Simulation summary

Task: estimate the r2SCAN+rVV10 result for a vacuum-separated ZrO2 (001) slab containing 6 cation planes and constructed from the non-centrosymmetric orthorhombic structure (space group Pca2_1) (polar axis ∥ c, O→N substitution on the (+) face and H⁺ added on the (−) face, 1 each per cell (27 Å²)) (remark: not checked against measurements).
Answer: polar displacement in the film's middle as a share of the bulk's (along the bulk's direction) 109 %, polar displacement of the cations relative to the anions in the film's middle (in-plane magnitude) 0.015 Å and polar displacement of the cations relative to the anions in the film's middle (toward the positive face) 0.316 Å

Task: estimate the r2SCAN+rVV10 result for a vacuum-separated HfO2 (100) slab containing 7 cation planes and constructed from the non-centrosymmetric orthorhombic structure (space group Pca2_1) (polar axis ∥ c, adsorbate-free) (remark: not checked against measurements).
Answer: polar displacement in the film's middle as a share of the bulk's (along the bulk's direction) 89 %, polar displacement of the cations relative to the anions in the film's middle (in-plane magnitude) 0.256 Å and polar displacement of the cations relative to the anions in the film's middle (out-of-plane magnitude) 0.000 Å

Q: What does r2SCAN+rVV10 give for a vacuum-separated Hf0.5Zr0.5O2 (111) slab containing 5 cation planes and constructed from the non-centrosymmetric orthorhombic structure (space group Pca2_1) (polar axis c, Hf and Zr in alternate planes, with 1 × (3 O replaced by 2 N) on each face per 45 Å² cell) (remark: not checked against measurements)?
A: The polar displacement in the film's middle as a share of the bulk's (along the bulk's direction) is 72 %, the polar displacement of the cations relative to the anions in the film's middle (in-plane magnitude) is 0.209 Å and the polar displacement of the cations relative to the anions in the film's middle (toward the positive face) is 0.060 Å.